Calculated properties

Formula & System & Functional & Remark & Energy change on ligand uptake [eV] \\
\hline
fivefold site on the (01$\bar{1}$2) surface of GaF$_{3}$ & reaction Ga* + F* + H2O(g) → Ga(OH)* + HF(g) at a top Ga atom (originally bonded to 5 F), surface unit cell of 2.01 nm² & ωB97M-V//r2SCAN+rVV10 & not checked against measurements & -0.32 \\
ZrF$_{4}$ (amorphous) & reaction ZrI2* + F* + SiI4(g) → ZrI3* + SiFI3(g) at a top Zr atom (originally bonded to 6 F), surface unit cell of 1.39 nm² & rev-vdW-DF2//r2SCAN+rVV10 & not checked against measurements; one site of one small amorphous model & 0.55 \\
HfF4(-111) & reaction Hf(CH3)3* + F* + Al(CH3)3(g) → Hf(CH3)4* + AlF(CH3)2(g) at a top Hf atom (originally bonded to 6 F), 1.78 nm² cell & HSE06-D3(BJ)//r2SCAN+rVV10 & not checked against measurements & 1.03 \\
fluorinated ($\bar{1}$11) surface of monoclinic HfO$_{2}$ with 18.3 F atoms per nm² & reaction Hf* + pyridine(g) → Hf(py)* (py = pyridine) at a top Hf atom (originally bonded to 6 F; already out on the surface, 6.3 Å from its lattice site), rebuilt surface geometry, in-plane cell area 1.31 nm² & HSE06-D3(BJ)//r2SCAN+rVV10 & not checked against measurements; the surface has many rebuilt forms, and lower ones may exist; the surface is metastable, as it has a lower form & -1.75 \\